DFT results

Task: estimate the r2SCAN meta-GGA result for alpha-ZrSi [Pnma].
Answer: r2SCAN electron-phonon resistivity at 300 K in the lowest-resistivity direction, including any SOC correction 19.11 μΩ cm

Task: estimate the r2SCAN meta-GGA result for orthorhombic CoSi₂Y [No. 63].
Answer: r2SCAN electron-phonon resistivity at 300 K in the lowest-resistivity direction, including any SOC correction 16.05 μΩ cm

Q: What does r2SCAN meta-GGA give for hexagonal B₃Mo₇ [No. 186]?
A: The r2SCAN electron-phonon resistivity at 300 K in the lowest-resistivity direction, including any SOC correction is 130.59 μΩ cm.

Q: What does r2SCAN meta-GGA give for marcasite-type nickel diarsenide?
A: The r2SCAN electron-phonon resistivity at 300 K in the lowest-resistivity direction, including any SOC correction is 14.20 μΩ cm.

Q: What does r2SCAN meta-GGA give for trigonal PdTc₂Zr₃ [No. 164] (spin-orbit: if heavy)?
A: The r2SCAN electron-phonon resistivity at 300 K in the lowest-resistivity direction, including any SOC correction is 19.12 μΩ cm, the resistivity along the most resistive direction divided by that along the least resistive (r²SCAN, any spin-orbit correction included) is 1.11, the ρ_ph(77 K) from Ziman's formula (r2SCAN, with any SOC correction) is 2.86 μΩ cm, the phonon-limited TCR at 300 K is 0.364 % per K, the Drude momentum relaxation time of electrons at 300 K in r2SCAN, with any spin-orbit coupling correction included is 17.0 fs and the plasma frequency ω_p (r²SCAN, with any spin-orbit correction) is 3.82 eV.

Task: estimate the r2SCAN meta-GGA result for orthorhombic NSiZr₃ [No. 63].
Answer: r2SCAN electron-phonon resistivity at 300 K in the lowest-resistivity direction, including any SOC correction 18.27 μΩ cm

Task: estimate the r2SCAN meta-GGA result for trigonal N₃ScTi₂ [No. 164] (spin-orbit: if heavy).
Answer: r2SCAN electron-phonon resistivity at 300 K in the lowest-resistivity direction, including any SOC correction 24.11 μΩ cm, resistivity along the most resistive direction divided by that along the least resistive (r²SCAN, any spin-orbit correction included) 1.55, ρ_ph(77 K) from Ziman's formula (r2SCAN, with any SOC correction) 2.06 μΩ cm, (1/ρ)(dρ/dT) of the phonon-limited resistivity at 300 K in r2SCAN with any SOC correction 0.448 % per K, Drude momentum relaxation time of electrons at 300 K in r2SCAN, with any spin-orbit coupling correction included 6.8 fs and plasma frequency ω_p (r²SCAN, with any spin-orbit correction) 5.12 eV

Task: estimate the r2SCAN meta-GGA result for orthorhombic C₂GaZr₄ [No. 63].
Answer: r2SCAN electron-phonon resistivity at 300 K in the lowest-resistivity direction, including any SOC correction 24.32 μΩ cm

Q: What does r2SCAN meta-GGA give for hexagonal Sc₅Si₃ [No. 193]?
A: The r2SCAN electron-phonon resistivity at 300 K in the lowest-resistivity direction, including any SOC correction is 88.80 μΩ cm.

Q: What does r2SCAN meta-GGA give for Li4CuGa3 [P-4m2]?
A: The r2SCAN electron-phonon resistivity at 300 K in the lowest-resistivity direction, including any SOC correction is 8.81 μΩ cm.

Q: What does r2SCAN meta-GGA give for monoclinic N₄NbTi₄ [No. 12] (spin-orbit: if heavy)?
A: The r2SCAN electron-phonon resistivity at 300 K in the lowest-resistivity direction, including any SOC correction is 45.60 μΩ cm, the resistivity along the most resistive direction divided by that along the least resistive (r²SCAN, any spin-orbit correction included) is 1.33, the ρ_ph(77 K) from Ziman's formula (r2SCAN, with any SOC correction) is 6.68 μΩ cm, the (1/ρ)(dρ/dT) of the phonon-limited resistivity at 300 K in r2SCAN with any SOC correction is 0.406 % per K, the Drude momentum relaxation time of electrons at 300 K in r2SCAN, with any spin-orbit coupling correction included is 6.1 fs and the plasma frequency ω_p (r²SCAN, with any spin-orbit correction) is 3.94 eV.

Q: What does r2SCAN meta-GGA give for trigonal N₃Sc₂Zr [No. 164] (spin-orbit: if heavy)?
A: The r2SCAN electron-phonon resistivity at 300 K in the lowest-resistivity direction, including any SOC correction is 14.93 μΩ cm, the resistivity along the most resistive direction divided by that along the least resistive (r²SCAN, any spin-orbit correction included) is 2.06, the ρ_ph(77 K) from Ziman's formula (r2SCAN, with any SOC correction) is 0.88 μΩ cm, the phonon-limited TCR at 300 K is 0.482 % per K, the Drude momentum relaxation time of electrons at 300 K in r2SCAN, with any spin-orbit coupling correction included is 11.3 fs and the plasma frequency ω_p (r²SCAN, with any spin-orbit correction) is 4.91 eV.